A neutral missing cesium atom in BeCsBr3 (C2/m) (40-atom host supercell, chemical potentials taken from the elemental phases) was studied in r2SCAN, where its formation energy equals 5.57 eV.
A neutral missing gold atom in Zn6Au3La2 (P31m) (33-atom host supercell, chemical potentials taken from the elemental phases) was studied in PET-OMAD-S (machine-learned potential) (remark: doubtful: it relaxed to a cell whose proportions differ from the given one's by over 8%), where its formation energy equals 1.20 eV.
Within LAK, a neutral missing tin atom (4-fold site) in Sn4Pd2Sb (R-3m) (28-atom host supercell, chemical potentials taken from the elemental phases) (remark: doubtful: it includes the strain energy of another functional's geometry) is found to have a formation energy of -0.16 eV.
A neutral cobalt-on-hafnium antisite in Al2Co2Ir2MnHf (P-4m2) (32-atom host supercell, chemical potentials taken from the elemental phases) was studied in r2SCAN, where its formation energy equals 2.18 eV.
Within r2SCAN, a neutral missing cobalt atom in CoHfGe (P4/nmm) (24-atom host supercell, chemical potentials taken from the elemental phases) is found to have a formation energy of 1.06 eV.
Within PBEsol, a neutral missing nitrogen atom (site 3 of 4) in GaSc4YN6 (P2/m) (24-atom host supercell, chemical potentials taken from the elemental phases) is found to have a formation energy of 3.93 eV.
A neutral Si vacancy (next to 3 Zn) in La2CuZnSi2 (P-6m2) (24-atom cell, from the pure elements) was studied in AM05 (remark: doubtful: it includes the strain energy of another functional's geometry), where its formation energy equals 2.47 eV.
Within PET-OMAD-S (machine-learned potential), a neutral gold-on-gallium antisite in Ga2Cu3Au6 (P-1) (33-atom host supercell, chemical potentials taken from the elemental phases) is found to have a formation energy of 0.48 eV.
Neutral copper at an interstitial site in ordered In0.125Al0.875P0.625As0.375 (Cm) (32-atom host supercell, chemical potentials taken from the elemental phases) was studied in WC (remark: doubtful: it includes the strain energy of another functional's geometry), where its formation energy equals 1.77 eV.
A neutral missing titanium atom in Ti2PbBaO6 (Amm2) (30-atom host supercell, chemical potentials taken from the elemental phases) was studied in HSE06 (remark: doubtful: it includes the strain energy of another functional's geometry), where its formation energy equals 13.95 eV.
Within MACE-MPA-0 (machine-learned potential), a neutral Sc-on-Zn antisite in ScPtZn (P31m) (27-atom cell, from the pure elements) is found to have a formation energy of -0.34 eV.
A neutral missing copper atom in CuAg5 (P4/mmm) (copper-rich, 24 atoms/cell) was studied in r2SCAN, where its formation energy equals 0.43 eV.
Within HSE06, a neutral missing aluminum atom in AlNiScO4 (Imma) (28-atom host supercell, chemical potentials taken from the elemental phases) (remark: not the ground state; doubtful: it includes the strain energy of another functional's geometry) is found to have a formation energy of 11.82 eV.
A neutral missing phosphorus atom (site 3 of 4) in In5NP4 (Cm) (30-atom host supercell, chemical potentials taken from the elemental phases) was studied in PBEsol, where its formation energy equals 2.06 eV.
Within PET-MAD-S 1.6 (machine-learned potential), a neutral silver-on-palladium antisite (12-fold site) in Ag2Pd5Te (I4mm) (32-atom host supercell, chemical potentials taken from the elemental phases) is found to have a formation energy of 0.35 eV.
Within HSE06, a neutral O interstitial in PtPd2Te6 (P-3m1) (36-atom cell, from the pure elements) (remark: doubtful: it includes the strain energy of another functional's geometry) is found to have a formation energy of 0.13 eV.